Calculated properties

monoclinic ZrO2 (P2_1/c), +2% uniaxial strain along [001] by DFT (PBE) -> effective mass of electrons 1.75 m_e
CsRbTiBr3I3 (C2) by rSCAN (remark: doubtful) -> effective mass of electrons 1.54 m_e
ordered Sn0.5Ge0.5N (Ima2) by DFT (PBEsol) -> effective mass of electrons 0.27 m_e
Sc3GaAl2N6 (Amm2), +2.4% biaxial strain in the (100) plane, other dimensions held by DFT (PBEsol) -> effective mass of electrons 0.32 m_e
HfNbNO3 (P2_1) by DFT (PBEsol) (remark: doubtful) -> effective mass of electrons 2.05 m_e
SnSi2O6 (C2) by DFT (PBE) -> effective mass of electrons 0.59 m_e
Li2RhInO4 (P-3m1) by AM05 -> effective mass of electrons 0.63 m_e
ordered Sn0.5Ge0.25Si0.25O2 (I-4), +1.6% biaxial strain in the (110) plane by DFT (PBEsol) -> effective mass of electrons 0.20 m_e
Ta2O5 (Cmmm), +1% biaxial strain in the (100) plane by DFT (PBE) (remark: doubtful) -> effective mass of electrons 0.43 m_e
ScPb2NbO6 (Pmm2), +0.8% uniaxial strain along [010] by r2SCAN meta-GGA (remark: doubtful) -> effective mass of electrons 1.02 m_e
SnZrSe4 (P-3m1) by rev-vdW-DF2 (remark: doubtful: the gap is so narrow that the bands may be inverted) -> effective mass of electrons 0.41 m_e
GeSSe (Pc) by r2SCAN meta-GGA -> effective mass of electrons 0.50 m_e